First-principles data

migration of the complex of substitutional Ge and a vacancy on Al sites along the Σ3 (112) symmetric tilt grain boundary about [1-10] in CsCl-structured IrAl by DFT (PBEsol) (remark: not checked against measurements) → point-defect segregation energy from bulk IrAl (negative if exothermic) -0.23 eV
diffusion of the Ir self-interstitial along the coincidence interface of IrAl(110) with Ta-terminated WC-type TaN(0001), surface cell ratio 9:16, misorientation 5.9°, ε1 = -0.4% and ε2 = -4.2% in TaN by DFT (PBEsol) (remark: the same calculation in r2SCAN missed its lab check; an idealized interface) → point-defect segregation energy from bulk IrAl (negative if exothermic) -3.24 eV